Computed values

compound	system	method	remark	result
surface reaction MoO(acac)(ads) → Mo(acac)(ads) + O(ads) on Mo(110)	acac: acetylacetonate	optB88-vdW//rev-vdW-DF2	the same calculation in rev-vdW-DF2 missed its lab check; the barrier may be far too high, as the path may not begin at the reactant's lowest pose	forward activation barrier from the adsorbed reactant 1.04 eV
CCHCHCHC(C)CHC* → CCHC(C)CHCHCC* + H* on Ru(0001)	-	r2SCAN+rVV10//rev-vdW-DF2	the same calculation in rev-vdW-DF2 missed its lab check	forward activation barrier from the adsorbed reactant 1.41 eV
ligand dissociation step on Rh(211) (BHOC(CF<sub>3</sub>)(CHC(CF<sub>3</sub>)(O))* → hfac* + BH*)	hfac: hexafluoroacetylacetonate	r2SCAN+rVV10//rev-vdW-DF2	the same calculation in rev-vdW-DF2 missed its lab check; the slab's lower magnetic state isn't used; further bonds break past the saddle	forward activation barrier from the adsorbed reactant 0.74 eV
dissociation of H from adsorbed SiHOC(CF<sub>3</sub>)(CHC(CF<sub>3</sub>)(O)), leaving SiOC(CF<sub>3</sub>)(CHC(CF<sub>3</sub>)(O))* with H* also adsorbed, at Ir(111)	-	rev-vdW-DF2	this method missed its lab check	forward activation barrier from the adsorbed reactant 0.39 eV
reaction NiF* → Ni* + F* on Ni-terminated δ-Ni2Si(100) (axes b < a < c)	-	r2SCAN+rVV10//rev-vdW-DF2	the same calculation in rev-vdW-DF2 missed its lab check; the saddle is mainly another motion than the bond's breaking	forward activation barrier from the adsorbed reactant 0.30 eV
reaction Mo(N(CH3)2)4* → Mo(N(CH3)2)3* + N(CH3)2* on Si-terminated hexagonal MoSi2(10-11)	-	RPBE//rev-vdW-DF2	the saddle has no imaginary mode on a rigid slab; further bonds break past the saddle; the reactant is unbound in this method, so this means little	forward activation barrier from the adsorbed reactant 0.03 eV
CCHCHCHO* → CCHCHCO* + H* on W(110)	-	rev-vdW-DF2	this method missed its lab check	forward activation barrier from the adsorbed reactant 0.35 eV
adsorbed-state dissociation Al(N(CH<sub>3</sub>)<sub>2</sub>)(C<sub>2</sub>H<sub>5</sub>)<sub>2</sub>* → Al(C<sub>2</sub>H<sub>5</sub>)<sub>2</sub>* + N(CH<sub>3</sub>)<sub>2</sub>* on Al<sub>3</sub>Sc(111) terminated by both Al and Sc	-	optB88-vdW//rev-vdW-DF2	the same calculation in rev-vdW-DF2 missed its lab check	forward activation barrier from the adsorbed reactant 0.66 eV; E<sub>a</sub>,app (from the gas-phase reactant) -1.28 eV
reaction H<sub>2</sub>* → 2 H* on Si-terminated Mo<sub>3</sub>Si(110)	-	optB88-vdW//rev-vdW-DF2	the same calculation in rev-vdW-DF2 missed its lab check; the top lies below the separated reactants or products	forward activation barrier from the adsorbed reactant 0.25 eV; E<sub>a</sub>,app (from the gas-phase reactant) -0.07 eV
SiHF<sub>3</sub>* → SiHF<sub>2</sub>* + F* on C49 TiSi<sub>2</sub>(021) (Si-terminated, a < c < b setting)	-	RPBE//rev-vdW-DF2	-	forward activation barrier from the adsorbed reactant 0.88 eV; E<sub>a</sub>,app (from the gas-phase reactant) 0.93 eV